According to GGA-PBEsol, adsorbed atomic O on the (111) surface of Ni (Fm-3m) (unreconstructed, with the A step (close-packed, with a square microfacet), on the vicinal (557) surface with terraces 12.0 Å wide, one O per 7.3 Å of step, with O in the terrace's middle, in an fcc hollow, bonded to 3 Ni of the terrace) has an atomic magnetic moment of oxygen of 0.1 μ_B. At the r²SCAN level, oxygen in an interstitial position in Co (cobalt metal) (Fm$\bar{3}$m) (108-site supercell) shows an atomic magnetic moment of oxygen of 0.17 μ_B.